Simulation summary

ZnCu₃Ca₂As₄ (P4̄m2) by DFT-r2SCAN => ρλ product along the least favorable axis 327 ×10⁻¹⁶ Ω m²
Co₃GdBa₄O₁₂ (Cm) by r2SCAN+U => formation energy relative to the convex hull 21 meV per atom, density 6.52 g/cm³
InYSeS (P6̄m2) by r2SCAN+rVV10 => bulk elastic modulus 46 GPa
InTi₄Zr (Cmmm) by DFT-r2SCAN => largest magnetic moment from the spin density integrated over an atomic sphere 0.59 μB
Ga₃Ru₄Sc (Pmmm) by DFT-r2SCAN => electronic DOS at the Fermi energy 0.61 per eV per atom
CoMnTi₂ (P4/mmm) by DFT-r2SCAN => unscreened free-electron (Drude) plasma energy 4.17 eV, unscreened plasma energy (minimum over polarisation directions) 3.97 eV, energy of the lowest-lying plasmon 10.49 eV, solar absorptance of an opaque sample 43 %, T_lum (film thickness 10 nm) 11 %, hyperbolic bandwidth 0.00 eV
CsLaGeSe4 (P21) by r2SCAN+rVV10 shifted to the HSE06 gap => refractive index in the long-wavelength limit 2.35, high-frequency dielectric constant 5.51, n(589 nm) 2.51, optical birefringence (λ → ∞) 0.104, optical birefringence at 589 nm 0.150, E_onset (direct absorption, α = 1/μm) 2.82 eV
Cu₃LiO₂ (Ibam) by DFT-r2SCAN => V/N 10.9 A^3/atom
SmRh2Ge2 (I4/mmm) by DFT-r2SCAN => principal component of the electric field gradient at the rhodium site -2.24 ×10²¹ V/m², asymmetry parameter of the electric field gradient at Rh 0.00, principal component of the electric field gradient at the germanium site 4.73 ×10²¹ V/m², asymmetry parameter of the electric field gradient at Ge 0.00, magnitude of CQ(Ge) 22.4 MHz, highest Ge NQR frequency 3.74 MHz
Ga₄LaSr (P6/mmm) by DFT-r2SCAN => colour parameter L* 72, CIE a* 5, CIELAB b* (+ yellow, − blue) -2, chroma C* 5
Ba2LuNbO6 (Fm-3m) by DFT-r2SCAN => per-atom electron population of the occupied Ba(5p) states 5.9, occupied Ba 5p band center relative to the valence band maximum -10.73 eV, per-atom electron population of the occupied Lu(5d) states 1.3, occupied Lu 5d band center relative to the valence band maximum -2.50 eV, per-atom electron population of the occupied Lu(4f) states 14, occupied Lu 4f band center relative to the valence band maximum -1.35 eV
Zn₃Cu₂Ca (P6/mmm) by DFT-r2SCAN => ρλ product along the least favorable axis 12.9 ×10⁻¹⁶ Ω m²
AlSr₄P₄ (P4₂/nmc) by r2SCAN+rVV10 => formation energy per atom -1.17 eV per atom
Pd4Sn3Si (Pm) by DFT-r2SCAN => first-neighbor distance r(Pd–Si) 2.42 Å, first-neighbor distance r(Pd–Sn) 2.65 Å
NbCu₃Te₃Se (R3m) by r2SCAN+rVV10 => basal-plane hole effective mass 0.39 m₀, m*h,∥c 0.76 m₀
Sn₄RhMg (I4/mcm) by DFT-r2SCAN => C_abs/V of a small sphere in water (400–700 nm) 11 μm²/μm³, C_abs/V of a small sphere in water (700–1350 nm) 3.2 μm²/μm³